Calculated properties

Within G0W0@ωB97X-D3(BJ)//ωB97X-D3(BJ), gaseous SiMe2(NH2)2 (name: diaminodimethylsilane) (remark: not checked against measurements) is found to have an electron binding energy of occupied level 11, numbered downward from the highest with degenerate levels taken together of 21.9 eV, an electron binding energy of occupied level 12, numbered downward from the highest with degenerate levels taken together of 22.5 eV, an electron binding energy of occupied level 13, numbered downward from the highest with degenerate levels taken together of 26.2 eV and an electron binding energy of occupied level 14, numbered downward from the highest with degenerate levels taken together of 26.7 eV.
gaseous SiEt(OMe) (name: ethyl(methoxo)silicon) was studied in G0W0@ωB97X-D3(BJ)//ωB97X-D3(BJ) (remark: not checked against measurements), where its electron binding energy of occupied level 11, numbered downward from the highest with degenerate levels taken together equals 20.3 eV, its electron binding energy of occupied level 12, numbered downward from the highest with degenerate levels taken together equals 22.6 eV, its electron binding energy of occupied level 13, numbered downward from the highest with degenerate levels taken together equals 24.0 eV and its electron binding energy of occupied level 14, numbered downward from the highest with degenerate levels taken together equals 31.2 eV.